Computed values

Formula  Space group  System  Functional  Result  experiment
Al4Fe5Mn  P4/mmm, No. 123  -  PET-OMat-S (machine-learned potential)  modulus of rigidity (Hill average) 92.84 GPa; VRH Young's modulus 236.2 GPa; elastic constant C11 240.3 GPa; elastic constant C12 147.2 GPa; elastic constant C13 135.6 GPa; elastic constant C33 238.8 GPa  -
MnBaS2O8  R-3, No. 148  -  MACE-MPA-0 (machine-learned potential)  V/N 14 A^3/atom  -
C12H16Cl2AuN4O2  P-1  +0.8% biaxial strain in the (001) plane  r2SCAN+D3(BJ)  unit-cell edge length a 3.828 Å; unit-cell parameter b 7.981 Å; unit-cell parameter c 12.38 Å; mass density 2.294 g/cc; nearest-neighbor distance averaged over all atoms 1.243 Å; minimum distance from Cl to its nearest neighbors 2.519 Å  -
InTi4As3  P6_3/mmc, No. 194  +1% biaxial strain in the (11-20) plane  mBEEF  electronic DOS in a window of about ±0.4 eV centered on the Fermi energy 0.661 states/eV per atom  -
Ni4PtPd2Mn  P4/mmm, No. 123  -  hybrid DFT (HSE06)  magnetic moment 1.0 μB per atom  -
In2AlPdRh2Zr3  Amm2, No. 38  +1% biaxial strain in the (001) plane  DFT (r2SCAN)  unit-cell edge length a 3.468 Å; unit-cell parameter b 13.20 Å; unit-cell parameter c 7.352 Å; mass density 8.310 g/cc; nearest-neighbor distance averaged over all atoms 2.674 Å; minimum distance from Al to its nearest neighbors 2.509 Å  -
Y3ScGeBiSe2  Pm, No. 6  -  optB88-vdW  electronic DOS in a window of about ±0.2 eV centered on the Fermi energy 0.294 states/eV per atom  -
Al2CuMo  P4/mmm, No. 123  +2.4% biaxial strain in the (100) plane  DFT (r2SCAN)  V/N 14 A^3/atom  -
diindium trioxide  Cmc2_1, No. 36  +3% biaxial strain in the (001) plane, other dimensions held  r2SCAN+rVV10  average electron effective mass 0.27 mₑ  unstrained In2O3 (cubic, Ia-3): electron mass = 0.3 m_e
ordered Mg0.5Hg0.5S  Cm, No. 8  -2% biaxial strain in the (001) plane  hybrid DFT (HSE06)  unit-cell edge length a 13.33 Å; unit-cell parameter b 4.033 Å; unit-cell parameter c 7.188 Å; mass density 5.028 g/cc; nearest-neighbor distance averaged over all atoms 2.462 Å; minimum distance from Hg to its nearest neighbors 2.547 Å  -
ordered Ta2.5Nb0.5Si2  P4/m, No. 83  -  DFT (PBEsol)  electronic DOS in a window of about ±0.2 eV centered on the Fermi energy 0.594 states/eV per atom  -
C13H17F2N5O2Pt  P-1  -  rVV10  mass density 2.246 g/cc; nearest-neighbor distance averaged over all atoms 1.185 Å; unit-cell edge length a 6.530 Å; unit-cell parameter b 11.37 Å; unit-cell parameter c 11.93 Å; mean radius of the first coordination shell around the fluorine site 1.949 Å  -